[r²SCAN] ordered Sc₀.₅In₀.₂₅Ga₀.₂₅N [C2/m]: mass density = 6.079 g/cm^3, average distance from each atom to its closest neighbor = 2.206 Å, lattice parameter along the a axis = 10.36 Å, b lattice parameter = 3.194 Å, unit cell dimension c = 5.549 Å, lattice angle β of the conventional cell = 100.3 degrees
[HSE06] CaMgAsH [P4/nmm]: mass density = 3.158 g/cm^3, average distance from each atom to its closest neighbor = 2.503 Å, lattice parameter along the a axis = 4.165 Å, unit cell dimension c = 8.505 Å, average nearest-neighbor distance at the 4-coordinate As site = 2.650 Å